{"compound": "gas-phase dissociative electron attachment e⁻ + SbH2(NHMe) → SbH(NHMe) + H⁻", "method": "ωB97M-V//ωB97X-D3(BJ)", "remark": "not checked against measurements", "0 K thermochemical limit for the reaction [eV]": 1.92}